Calculated properties

Pd on the Al site at the (112)[1-10] symmetric tilt grain boundary in θ-CuAl₂, Γ = 1/0.83 atoms/nm² by RPBE (remark: not checked against measurements) -> E_seg,min (from a substitutional site in bulk CuAl₂, negative if bound) -0.75 eV
amorphous In-Ga-Zn oxide (In:Ga:Zn = 3:1:1), nearest metal to an H on metal at an O vacancy holding two H (charge 0) by r²SCAN ΔSCF (remark: not checked against measurements; a learned potential made the glass; some sites aren't minima in HSE06; some sites include a lasting rearrangement of the glass) -> Zn 2p core-level shift (CLS) averaged over 7 Zn sites and referenced to the mean Zn binding energy in the defect-free film 0.09 eV, Zn 2p BE shift vs. the defect-free film's Zn mean (lowest of 7 Zn sites) -0.21 eV, highest Zn 2p core-level shift among 7 Zn sites, relative to the mean Zn 2p binding energy of the defect-free film 0.50 eV, 1σ scatter in ΔEB(Zn 2p) over 7 sites where the atom is Zn 0.23 eV
Si₀.₅Ge₀.₅(100), mixed dimers with OH on Si and H on Ge, on alternate sides of the dimer row, recoil ejection of H from the surface, H coordinated to 1 Ge of the surface, topmost atom 0.64 Å higher, H kicked straight out along the normal, lateral cell area 1.22 nm², 0 K by DFT-r2SCAN (remark: Bader's method divides the host's own bonds unreliably) -> mean Bader charge ⟨q_Ge⟩ of its bonding partners before the recoil 0.19 e
first transition state for hydrolysis of the Si-O bond of the SiO₂ cluster model Si(OH)₂F-OSi(OH)₃ in aqueous solution, 4 further explicit waters, in pure water, associative path; at this point: Si-O forms by B3LYP-D4/C-PCM -> length of the Si–O bond to the leaving group 1.619 Å, magnitude of the unstable-mode frequency 162 cm-1, r(Si–O, forming) 2.266 Å, angle between the forming bond and the leaving-group bond 86 °
α-cristobalite SiO₂(101) slab with 4.9 OCH₃ per nm² on its surface, one impact of a neutral 25 eV Ar atom, normal incidence, aimed 0.1 Å from the highest Si atom, on a line passing 1.24 Å from H 1.9 Å above the top and 1.33 Å from C 0.8 Å above the top, slab at 0 K, depth measured below the host's highest atom, negative above it by r²SCAN molecular dynamics (remark: the total energy wasn't well conserved; one trajectory, not a mean) -> rise in potential energy 1.2 fs into the simulation -0.01 eV, rise in potential energy 7.1 fs into the simulation 0.06 eV, rise in potential energy 13 fs into the simulation 0.55 eV, rise in potential energy 19 fs into the simulation 1.79 eV, rise in potential energy 25.2 fs into the simulation 3.35 eV, rise in potential energy 33 fs into the simulation 6.96 eV
oxidative addition RhCl(PF₃)(g) + H₂S(g) → RhH(SH)Cl(PF₃)(g) by ωB97X-D3(BJ) -> molar reaction entropy ΔrS at T = 298 K and p = 1 bar -154.6 J/(mol K), ZPE correction to ΔH_rxn 9.0 kJ mol⁻¹
gaseous Sc(OH)(OiPr)2, name: hydroxodiisopropoxoscandium by binary-encounter-Bethe (BEB) theory on Hartree-Fock orbitals with an ωB97M-V threshold (remark: not checked against measurements) -> electron-impact total ionization cross section (TICS) at 70 eV 23.5 Å², electron-impact total ionization cross section (TICS) at 100 eV 23.5 Å², electron-impact total ionization cross section (TICS) at 200 eV 19.3 Å², electron-impact total ionization cross section (TICS) at 500 eV 11.6 Å², electron-impact total ionization cross section (TICS) at 1000 eV 7.10 Å²
graphene (free-standing) with a six-atom, single-ring hole whose 6 rim atoms each bear one F, plus one Si atom by r²SCAN+rVV10 (remark: not checked against measurements) -> further energy gain over its best ordinary site (at a site where it displaces an atom of the sheet, at coarser settings) 6.87 eV
S solutes at the symmetric Σ3 (111)[1-10] tilt boundary in bcc W, interstitial occupancy, solute areal density of 5.75×10¹⁴ cm⁻² by DFT-r2SCAN (remark: the solute changed the boundary's structure) -> nearest-neighbour S–W spacing (minimum) 2.36 Å, net atomic charge of the S solute from Bader analysis -1.30 e, grain boundary expansion relative to the clean boundary, measured along the boundary normal 0.58 Å
amorphous In-Ga mixed oxide with a molar In-to-Ga ratio of 2:1, O atom (bonded to 2 In and 1 Ga; 3.37 Å from the defect) at an O vacancy holding one H (charge +1; as H on metal; the missing O was bonded to 2 In and 2 Ga; nearest metals Ga at 2.0 Å, In at 2.0 Å, In at 2.2 Å, Ga at 2.5 Å and Ga at 3.7 Å) by DFT-r2SCAN (remark: not checked against measurements; a learned potential made the glass; without the cell's charged background, about 0.2 eV higher per unit of positive charge; with the core hole its sign may differ) -> O 1s XPS binding energy shift (initial-state approximation) referenced to the mean of all O sites in the defect-free film -0.25 eV, initial-state O 1s core-level shift (CLS) from the same atom's binding energy in the pristine structure 0.00 eV
AlN (aluminum nitride), Ca–Ca complex (Ca_{Al}–Ca_{Al}), charge 0, spin 1, about C1 symmetry, nucleus: Ca with 5 N at 2.16 to 2.70 Å, part of the defect, 2.27 Å from the atom with the most spin by r²SCAN on HSE06 geometries -> ⁴³Ca quadrupolar coupling constant CQ 3.36 MHz, atomic spin population (Voronoi partitioning) 0.050 electrons
fluorinated monoclinic HfO2(-111), with 18.3 F per nm², C atom (bonded to H and 2 C, and to Hf of the surface) of intact adsorbed MgCp2, coverage 0.76 per nm² by PBEsol ΔSCF on r²SCAN+rVV10 geometries (remark: its lab check passed, but had no case like this; the surface is metastable, as it has a lower form; partly dissociated, with a bond stretched by over 18%; a bond of the surface opens) -> EB(C 1s) (adsorbate-free surface E_vac = 0, calibrated to one experimental line) 291.25 eV
monoclinic zirconia, Fe-for-Zr substitution, net magnetization 5 μB (q = -1), 4 μB (q = -2) by HISS (remark: the carrier changes its orbital on the way; such barriers missed their lab check, and real ones can be far lower) -> Marcus electron-capture barrier, q = -1 0.46 eV
amorphous oxide with a metal composition of In:Ga:Zn = 2:3:1, O atom (bonded to 1 In and 2 Ga; 3.24 Å from the defect) at an O vacancy (charge +2; the missing O was bonded to 1 In and 2 Ga; nearest metals In at 2.0 Å, Ga at 2.3 Å, Ga at 2.5 Å, Ga at 3.5 Å and Ga at 3.7 Å) by DFT-r2SCAN (remark: not checked against measurements; a learned potential made the glass; includes a lasting rearrangement of the glass; without the cell's charged background, about 0.2 eV higher per unit of positive charge; with the core hole its sign may differ) -> O 1s XPS binding energy shift (initial-state approximation) referenced to the mean of all O sites in the defect-free film 0.14 eV, initial-state O 1s core-level shift (CLS) from the same atom's binding energy in the pristine structure -0.12 eV
reactant complex of the gas-phase ligand exchange MoH2(EtCp)2 + AlCl3 → MoH(EtCp)2Cl + AlHCl2, multiplicity = 1 by ωB97X-D3(BJ) -> scissile Mo–H bond distance 1.68 Å, MBO(Mo–H) for the bond broken during the reaction 0.71, scissile Al–Cl bond distance 2.16 Å, MBO(Al–Cl) for the bond broken during the reaction 1.04, molybdenum–chlorine distance for the bond that the reaction forms 4.03 Å, Mo-Cl Mayer bond order (bond formed by the reaction) 0.00
InP (indium phosphide), Nb-for-In substitution, net magnetization 1 μB (q = +1), 2 μB (q = 0) by DD-r²SCAN -> ε(+1/0) − Ev 0.63 eV, Ec − ε(+1/0) 0.85 eV
single Co adatom on a coherently strained Cu bilayer on a substrate of Rh(111) by RPBE (remark: the same calculation in r2SCAN+rVV10 missed its lab check on metal adatoms; the program warned about an electronic state; the added element's arrangement is assumed) -> adsorption energy referenced to the isolated gas-phase atom (negative if bound) -2.384 eV
bare Al(111), band of the antisymmetric C-H stretch of CH3 bonded to N (4 modes per cell) at the reacting site before the step SiMe3* → SiMe2* + Me* (earlier: SiMe3(NMe2) dissociates at its bond to NMe2), 1.1 nm² cell by rev-vdW-DF2 -> average length of the stretching bonds 1.105 Å
GaN (gallium nitride), P–Li complex (P_{N}–Li_{Ga}), ground-state configuration in each charge state by DD-r²SCAN (remark: not checked against measurements) -> ε(-1/-2) − Ev 2.22 eV, pressure coefficient of the energy separation from the VBM up to the (-1/-2) level 12 meV/GPa, pressure derivative of the (-1/-2) level depth below the conduction-band minimum 25 meV/GPa
alpha-alumina, vacancy–Ge complex (V_{O}–Ge_{Al}), net magnetization 1 μB (q = -2), 0 μB (q = -3) by DD-r²SCAN (remark: the same atoms are lower as another defect; a lower electronic state was found; such values missed their lab check) -> spectral width of the emission at T = 0 K (h⁺ capture, initial q = -3) 0.64 eV
ZrSi₂ (zirconium disilicide) (Cmcm), interstitial C atom, lowest-energy site, C referenced to CH₄ with H₂ as by-product by PBEsol on rescaled r²SCAN geometries (remark: not checked against measurements) -> solution energy without ZPE correction 4.09 eV, dissolution energy with r2SCAN zero-point correction 3.56 eV
one In atom on free-standing monolayer h-BN with a single B vacancy, at 6% biaxial tension, adsorption minimum, periodically repeated 71-atom sheet by HSE06+rVV10 on r²SCAN+rVV10 geometries -> E_HOMO − E_vac (atom side) -6.60 eV, E_LUMO − E_vac (atom side) -1.72 eV
the gas-phase dissociative ionization e⁻ + FeCpEt(CO)2 → FeCpEt(CO) + CO⁺ + 2 e⁻ by r²SCAN-D4//ωB97X-D3(BJ) (remark: not checked against measurements; a ground state's spin is unsure) -> thermochemical threshold at 0 K 15.48 eV
amorphous Ga-Zn mixed oxide with a molar Ga-to-Zn ratio of 2:1, Zn atom (with a share of the trapped electrons; neighbours O at 2.01, 2.01 and 2.23 Å; nearest metal Ga at 2.49 Å; 1.6 Å from the defect) at an O vacancy (charge 0; the missing O was bonded to 2 Ga and 1 Zn; nearest metals Zn at 1.6 Å, Ga at 1.7 Å, Ga at 2.4 Å, Ga at 3.1 Å and Ga at 3.2 Å) by LAK on r²SCAN geometries (remark: such values missed their lab check; a learned potential made the glass) -> ⁶⁷Zn quadrupolar coupling constant C_Q 25.3 MHz, η (EFG) 0.25